compound & system & functional & remark & Si-Co bond length (min) [Å] & distance from Si to its farthest bonded Co neighbor [Å] & length of the Si–Si bond [Å] & interatomic distance of the Si-F bond (substrate to adsorbate) [Å] & interatomic distance of the Si-C bond (substrate to adsorbate) [Å] \\
\hline
clean CoSi$_2$(111) with the surface stacking sequence Si/Co/Si & surface Si atom (bonded to 2 Co and Si, and to F and C of the adsorbate; 0.6 Å above the adsorbate-free surface's top heavy atom) beside reacted CF2 (split into CF (on Co and Si) and F (on Si)), 0.91 nm⁻² coverage & r2SCAN+rVV10 & other products may be lower & 2.13 & 2.49 & 2.61 & 1.59 & 1.83 \\